When an N vacancy with added 2 H near the interface of Si3N4 on the polar faces of GaN (6.0 Å into the GaN from interface 2, the N face, (000-1), of GaN against Si3N4) is calculated with TASK (remark: one site in one model; its depth differs with its charge; the same calculation in HSE06 missed its lab check), the +3/+1 trap level above the GaN valence band edge is 1.30 eV.
We ran HISS on nitrogen vacancy near the SiO<sub>2</sub>/GaN(1-100) interface (1.8 Å deep in GaN, measured from interface 2, 4-fold coordinated by Ga) (remark: one site in one model; a metastable level in HSE06; the defect moves or rebonds away from this site; its rebonding leaves an atom further out short of a bond; not converged with the cell's size; a charge may be bound only by the small cell; the same calculation in HSE06 missed its lab check) and found that its +3/+2 trap level above the GaN valence band edge is 2.20 eV.
When an N vacancy decorated with 2 H atoms in the interfacial region of Al<sub>2</sub>SiO<sub>5</sub> on GaN(0001) (1.5 Å deep in GaN, interface 1, Ga-face (0001) GaN/Al<sub>2</sub>SiO<sub>5</sub>) is calculated with HISS (remark: one site in one model; a metastable level in HSE06; the passivant doesn't stay bonded at the defect; the defect moves or rebonds away from this site; includes a wider rearrangement of the stack; the same calculation in HSE06 missed its lab check), the +4/+3 trap level above the GaN valence band edge is 1.38 eV.